DFT results

When magnesium yttrium silicide (Mg2YSi2) (P4/mmm, #123) (+1.6% (001) biaxial strain) is calculated with mBEEF, the density of states N(E) averaged over approximately E_F ± 0.2 eV is 0.289 states/eV per atom, the strain energy per atom is 5.209 meV/atom and the mean in-plane normal stress in the tension-positive convention is 2.667 GPa. We ran r2SCAN+D3(BJ)+SOC on AlB2-type NbB2 (P6/mmm) (+3.6% shear strain between [11-20] and [0001]) and found that its density of states N(E) averaged over approximately E_F ± 0.2 eV is 0.320 states/eV per atom, its mean Fermi speed is 8.616 10⁵ m/s, its strain energy per atom is 9.023 meV/atom and its tangential stress is 8.665 GPa. We ran AM05 on the Ba-Ga compound Ba5Ga (P4/mmm, #123) and found that its density of states N(E) averaged over approximately E_F ± 0.2 eV is 1.472 states/eV per atom. We ran vdW-DF3-opt1 on the Sc-Cu-Zn compound ScCuZn2 (Fm-3m, #225) and found that its density of states N(E) averaged over approximately E_F ± 0.2 eV is 0.385 states/eV per atom and its mean Fermi speed is 5.565 10⁵ m/s.